1. NiAgIn4 [P4/mmm]: DFT-PBEsol energy of formation -0.09 eV per atom